{"formula": "Ti₄MnRh₅", "sg": "P4/mmm", "xc": "r2SCAN", "mean Bader charge (Ti) [e]": 1.48, "mean Bader charge (Mn) [e]": 0.74, "mean Bader charge (Rh) [e]": -1.33}
{"formula": "Ba₆RhSn₂", "sg": "P2₁/c", "xc": "r2SCAN", "mean Bader charge (Ba) [e]": 1.03, "mean Bader charge (Rh) [e]": -1.62, "mean Bader charge (Sn) [e]": -2.16}
{"formula": "LiOsCl₆", "sg": "C2/m", "xc": "r2SCAN+rVV10", "mean Bader charge (Li) [e]": 0.91, "mean Bader charge (Os) [e]": 1.72, "mean Bader charge (Cl) [e]": -0.44}
{"formula": "CaBiMn2O6", "sg": "Pmn21", "xc": "r2SCAN+U", "mean Bader charge (Ca) [e]": 1.61, "mean Bader charge (Bi) [e]": 1.99, "mean Bader charge (Mn) [e]": 1.90, "mean Bader charge (O) [e]": -1.24}
{"formula": "K₂RhBr₅", "sg": "Cmcm", "xc": "r2SCAN+rVV10", "mean Bader charge (K) [e]": 0.86, "mean Bader charge (Rh) [e]": 0.71, "mean Bader charge (Br) [e]": -0.48}
{"formula": "BiTi₈O₇", "sg": "Cmmm", "xc": "r2SCAN", "mean Bader charge (Bi) [e]": -0.99, "mean Bader charge (Ti) [e]": 1.33, "mean Bader charge (O) [e]": -1.38}
{"formula": "Mg2Co2Ge", "sg": "P4/mbm", "xc": "r2SCAN", "mean Bader charge (Mg) [e]": 1.55, "mean Bader charge (Co) [e]": -1.15, "mean Bader charge (Ge) [e]": -0.81}
{"formula": "Ba₂BiAlTe₅", "sg": "Cmc2₁", "xc": "r2SCAN+rVV10", "mean Bader charge (Ba) [e]": 1.41, "mean Bader charge (Bi) [e]": 0.86, "mean Bader charge (Al) [e]": 1.93, "mean Bader charge (Te) [e]": -1.12}
{"formula": "Cd₅MnBr₁₂", "sg": "C2/m", "xc": "r2SCAN+U+rVV10", "mean Bader charge (Cd) [e]": 1.08, "mean Bader charge (Mn) [e]": 1.36, "mean Bader charge (Br) [e]": -0.56}
{"formula": "La₂Ni₄PtAs₃", "sg": "P4̄m2", "xc": "r2SCAN", "mean Bader charge (La) [e]": 1.59, "mean Bader charge (Ni) [e]": -0.09, "mean Bader charge (Pt) [e]": -0.85, "mean Bader charge (As) [e]": -0.66}
{"formula": "Sc₂PtSn", "sg": "P2₁/m", "xc": "r2SCAN", "mean Bader charge (Sc) [e]": 1.59, "mean Bader charge (Pt) [e]": -2.16, "mean Bader charge (Sn) [e]": -1.01}
{"formula": "Co8Ga", "sg": "I4/mmm", "xc": "r2SCAN", "mean Bader charge (Co) [e]": -0.02, "mean Bader charge (Ga) [e]": 0.18}
{"formula": "La₃AuC", "sg": "C2/m", "xc": "r2SCAN", "mean Bader charge (La) [e]": 1.15, "mean Bader charge (Au) [e]": -1.47, "mean Bader charge (C) [e]": -1.98}
{"formula": "Hf₄PdCuP₂", "sg": "Pm", "xc": "r2SCAN", "mean Bader charge (Hf) [e]": 1.54, "mean Bader charge (Pd) [e]": -1.64, "mean Bader charge (Cu) [e]": -1.24, "mean Bader charge (P) [e]": -1.64}
{"formula": "SrAgSbSe₃", "sg": "P2₁/m", "xc": "r2SCAN+rVV10", "mean Bader charge (Ag) [e]": 0.19, "mean Bader charge (Sr) [e]": 1.51, "mean Bader charge (Sb) [e]": 1.07, "mean Bader charge (Se) [e]": -0.92}
{"formula": "La₂AlSi₃", "sg": "Imm2", "xc": "r2SCAN", "mean Bader charge (La) [e]": 1.38, "mean Bader charge (Al) [e]": 0.99, "mean Bader charge (Si) [e]": -1.25}
{"formula": "Tl4Se2S", "sg": "Cmcm", "xc": "r2SCAN+rVV10", "mean Bader charge (Tl) [e]": 0.59, "mean Bader charge (Se) [e]": -0.78, "mean Bader charge (S) [e]": -0.81}
{"formula": "Y₄MgAl₁₂", "sg": "Im3̄m", "xc": "r2SCAN", "mean Bader charge (Y) [e]": 1.44, "mean Bader charge (Mg) [e]": 1.46, "mean Bader charge (Al) [e]": -0.60}
{"formula": "Nb₃Fe₈Rh", "sg": "P3m1", "xc": "r2SCAN", "mean Bader charge (Nb) [e]": 1.00, "mean Bader charge (Fe) [e]": -0.28, "mean Bader charge (Rh) [e]": -0.79}
{"formula": "Mg₁₄TiZn", "sg": "P6̄m2", "xc": "r2SCAN", "mean Bader charge (Mg) [e]": 0.53, "mean Bader charge (Ti) [e]": -4.71, "mean Bader charge (Zn) [e]": -2.38}
{"formula": "MgAu₂Al", "sg": "P6₃/mmc", "xc": "r2SCAN", "mean Bader charge (Mg) [e]": 1.64, "mean Bader charge (Au) [e]": -1.71, "mean Bader charge (Al) [e]": 1.78}
{"formula": "Cs₂Ga₆Ge₃Te₁₄", "sg": "P3̄m1", "xc": "r2SCAN+rVV10", "mean Bader charge (Cs) [e]": 0.81, "mean Bader charge (Ga) [e]": 0.68, "mean Bader charge (Ge) [e]": 0.39, "mean Bader charge (Te) [e]": -0.49}
{"formula": "PdCr₂O₆", "sg": "Pnnm", "xc": "r2SCAN+U", "mean Bader charge (Pd) [e]": 1.53, "mean Bader charge (Cr) [e]": 2.09, "mean Bader charge (O) [e]": -0.95}
{"formula": "CuInO(PO₄)", "sg": "Pnma", "xc": "r2SCAN", "mean Bader charge (Cu) [e]": 1.23, "mean Bader charge (In) [e]": 2.07, "mean Bader charge (P) [e]": 3.89, "mean Bader charge (O) [e]": -1.44}
{"formula": "Sr3IrGe3", "sg": "Cmcm", "xc": "r2SCAN", "mean Bader charge (Sr) [e]": 1.31, "mean Bader charge (Ir) [e]": -1.24, "mean Bader charge (Ge) [e]": -0.90}
{"formula": "Ag₂RhV₂S₆", "sg": "P1̄", "xc": "r2SCAN", "mean Bader charge (Ag) [e]": 0.38, "mean Bader charge (Rh) [e]": 0.58, "mean Bader charge (V) [e]": 1.56, "mean Bader charge (S) [e]": -0.74}
{"formula": "Y₂Rh₅SiB₂", "sg": "P4/mbm", "xc": "r2SCAN", "mean Bader charge (Y) [e]": 1.70, "mean Bader charge (Rh) [e]": -0.62, "mean Bader charge (Si) [e]": 0.22, "mean Bader charge (B) [e]": -0.25}
{"formula": "CrAsO₄", "sg": "Imma", "xc": "r2SCAN+U", "mean Bader charge (Cr) [e]": 1.95, "mean Bader charge (As) [e]": 2.84, "mean Bader charge (O) [e]": -1.20}
{"formula": "Mn₂Pd₅Ga", "sg": "Pbam", "xc": "r2SCAN", "mean Bader charge (Mn) [e]": 0.94, "mean Bader charge (Pd) [e]": -0.49, "mean Bader charge (Ga) [e]": 0.56}
{"formula": "CaRhCuSi₂", "sg": "I4̄m2", "xc": "r2SCAN", "mean Bader charge (Ca) [e]": 1.40, "mean Bader charge (Rh) [e]": -1.13, "mean Bader charge (Cu) [e]": -0.21, "mean Bader charge (Si) [e]": -0.03}
{"formula": "TlCuTe", "sg": "P-6m2", "xc": "r2SCAN+rVV10", "mean Bader charge (Tl) [e]": 0.44, "mean Bader charge (Cu) [e]": 0.14, "mean Bader charge (Te) [e]": -0.58}
{"formula": "CuFeIrO₆", "sg": "C2/c", "xc": "r2SCAN+U", "mean Bader charge (Cu) [e]": 1.34, "mean Bader charge (Fe) [e]": 1.96, "mean Bader charge (Ir) [e]": 2.25, "mean Bader charge (O) [e]": -0.93}